ordered Ga0.375Al0.625P [R3m], substitutional Pb impurity at the Ga site (site 1 of 3), 1/9 substitution / DFT-PBEsol (remark: doubtful) / cell spin magnetic moment 0.249 μ_B / largest local magnetic moment (spin contribution) 0.029 μ_B
zinc-blende BeSe [F-43m], substitutional P impurity at the Be site, 1/27 substitution / DFT-r2SCAN / cell spin magnetic moment 1 μ_B / largest local magnetic moment (spin contribution) 0.385 μ_B
NaCN4H3O [Pmma], B substituting for C, 1 in 4 / r2SCAN+D3(BJ) / cell spin magnetic moment 1 μ_B / largest local magnetic moment (spin contribution) 0.149 μ_B
Pd3V [P6_3/mmc], substitutional Ag impurity at the Pd site, 1/18 substitution / DFT-HSE06 / cell spin magnetic moment 12.48 μ_B
Ti3InN [Pm-3m], Cl substituting for N, 11.1% Cl / DFT-PBEsol (remark: doubtful: the moment doesn't fit the electron count, so bands are partly filled on this k-mesh) / cell spin magnetic moment 3.463 μ_B / largest local magnetic moment (spin contribution) 0.152 μ_B
ZnFe2Hf2 [P4/mbm], substitutional Co impurity at the Fe site, 1/12 substitution / DFT-PBEsol (remark: doubtful) / cell spin magnetic moment 0.592 μ_B
InGa6P5As2 [R3m], neutral Ga vacancy (site 3 of 6), 42-atom cell / DFT-r2SCAN (remark: doubtful: the moment doesn't fit the electron count, so bands are partly filled on this k-mesh) / cell spin magnetic moment 0.727 μ_B / largest local magnetic moment (spin contribution) 0.056 μ_B
Na4OI2 [I4/mmm], Se substituting for I, 1 in 10 / AM05 / cell spin magnetic moment 1 μ_B / largest local magnetic moment (spin contribution) 0.259 μ_B
In4CdAs4Se [R3m], substitutional Ge impurity at the As site (site 1 of 4), 1/16 substitution / WC (remark: doubtful: the moment doesn't fit the electron count, so bands are partly filled on this k-mesh) / cell spin magnetic moment 0.615 μ_B / largest local magnetic moment (spin contribution) 0.176 μ_B
Bi2MnGeS6 [R3], substitutional Cd impurity at the Bi site (site 1 of 2), 1/6 substitution / BEEF-vdW (remark: not the ground state; doubtful: the moment doesn't fit the electron count, so bands are partly filled on this k-mesh) / cell spin magnetic moment 10.25 μ_B / largest local magnetic moment (spin contribution) 3.918 μ_B
Pb3SnS4 [Amm2], neutral Sn-on-S antisite (next to 5 Pb), 24-atom cell / rev-vdW-DF2 (remark: doubtful: the moment doesn't fit the electron count, so bands are partly filled on this k-mesh) / cell spin magnetic moment 1.626 μ_B / largest local magnetic moment (spin contribution) 0.307 μ_B
AuKTe2 [P4/mbm], substitutional As impurity at the Te site, 1/16 substitution / DFT-PBEsol / cell spin magnetic moment 1 μ_B / largest local magnetic moment (spin contribution) 0.262 μ_B
Al3In3P4As2 [P3m1], neutral In vacancy (site 1 of 3), 36-atom supercell / DFT-PBEsol (remark: doubtful) / cell spin magnetic moment 0.239 μ_B / largest local magnetic moment (spin contribution) 0.041 μ_B
InAgCs2Cl6 [I4/mmm], substitutional Se impurity at the Cl site, 1/18 substitution / DFT-PBEsol / cell spin magnetic moment 1 μ_B / largest local magnetic moment (spin contribution) 0.461 μ_B
tavorite-type VPO4F, substitutional Fe impurity at the vanadium site, 1/4 substitution / TASK / cell spin magnetic moment 7 μ_B / largest local magnetic moment (spin contribution) 4.321 μ_B
Y4Ba3O9 [R3], substitutional Pt impurity at the Y site (site 2 of 4), 1/8 substitution / vdW-DF-C09 / cell spin magnetic moment 1 μ_B / largest local magnetic moment (spin contribution) 0.446 μ_B
TiInTlF6 [Cm], neutral F vacancy (site 1 of 4), 36-atom supercell / DFT-PBEsol / cell spin magnetic moment 1 μ_B / largest local magnetic moment (spin contribution) 0.276 μ_B
CaRbCl3 [R3c], neutral Ca vacancy, 40-atom supercell / DFT-r2SCAN / cell spin magnetic moment 2 μ_B / largest local magnetic moment (spin contribution) 0.236 μ_B
Ga7P3As2Sb2 [Cm], neutral P vacancy (site 2 of 3), 42-atom supercell / DFT-PBEsol (remark: doubtful: it relaxed to a cell whose proportions differ from the given one's by over 8%) / cell spin magnetic moment 0.348 μ_B / largest local magnetic moment (spin contribution) 0.030 μ_B
rock-salt CaO, substitutional In impurity at the Ca site, 1/27 substitution / DFT-PBEsol / cell spin magnetic moment 1 μ_B / largest local magnetic moment (spin contribution) 0.251 μ_B
CrAs2 [Pnn2], Se substituting for As, 1 in 24 / DFT (LDA) (remark: doubtful) / cell spin magnetic moment 0.045 μ_B / largest local magnetic moment (spin contribution) 2.839 μ_B
Ta3Li3O8N [P1], distant dopant pair / DFT-PBEsol / cell spin magnetic moment 2 μ_B / largest local magnetic moment (spin contribution) 1.260 μ_B
AlGa2N3 [Cc], substitutional C impurity at the N site (site 2 of 3), 1/24 substitution / DFT-r2SCAN / cell spin magnetic moment 1 μ_B / largest local magnetic moment (spin contribution) 0.416 μ_B
Al4Ni2Co3Ru3 [P2/m], substitutional Pd impurity at the Co site (8-fold site), dopant: Pd, 16.7% / DFT (LDA) (remark: doubtful) / cell spin magnetic moment 1.251 μ_B